{"compound": "BaPb6", "space_group": "Cmcm", "method": "HSE06 hybrid DFT", "density of electronic states g(E) within roughly 0.4 eV on either side of the Fermi level [states/eV per atom]": 0.408}